First-principles data

crystal; case; functional; remark; result
single gas-phase pair of neutral Ti and Hf atoms; head-on impact, CM-frame energies, lowest electronic state obtained; scalar-relativistic PBE0; "not checked against measurements; lacks spin-orbit coupling, which matters here"; "distance of closest approach r0 at E = 1 eV 1.746 Å; distance of closest approach r0 at E = 3 eV 1.659 Å; distance of closest approach r0 at E = 10 eV 1.495 Å; distance of closest approach r0 at E = 30 eV 1.300 Å; distance of closest approach r0 at E = 100 eV 1.053 Å"
InGaZnO4 in the amorphous phase; "O atom (bonded to 2 In and 2 Zn; 2.78 Å from the defect) at interstitial H (charge +1; as a hydroxyl; nearest metals Zn at 2.2 Å, In at 2.5 Å, In at 2.6 Å, Ga at 2.6 Å and In at 2.7 Å)"; LAK on r2SCAN geometries; "such values missed their lab check; a learned potential made the glass"; C_Q(¹⁷O) -3.29 MHz